solute In atom at the [1-10] symmetric tilt CSL boundary Σ27(115) in fcc Cu, area per solute atom of 1.00 nm² | RPBE (remark: only its sign in r2SCAN was checked against measurements) | effect of solute on work of separation, per solute atom, Rice-Wang (positive = cohesion-enhancing, negative = embrittling), ground-state solute site on either fracture surface -0.57 eV